DFT results

r2SCAN gives CuTaO3 in C2/m an avg. on-site spring constant k of Cu of 161 N/m, an avg. on-site spring constant k of Ta of 531 N/m and an avg. on-site spring constant k of O of 250 N/m. r2SCAN predicts that K2(OH)Br in P21/m, monoclinic has an avg. on-site spring constant k of K of 38 N/m, an avg. on-site spring constant k of O of 309 N/m, an avg. on-site spring constant k of H of 277 N/m and an avg. on-site spring constant k of Br of 28 N/m. r2SCAN predicts that LaCoGe2 in Cmcm, orthorhombic has an avg. on-site spring constant k of La of 108 N/m, an avg. on-site spring constant k of Co of 122 N/m and an avg. on-site spring constant k of Ge of 112 N/m. r2SCAN+rVV10 gives SnICl in Pnma, orthorhombic an avg. on-site spring constant k of Sn of 57 N/m, an avg. on-site spring constant k of I of 46 N/m and an avg. on-site spring constant k of Cl of 53 N/m.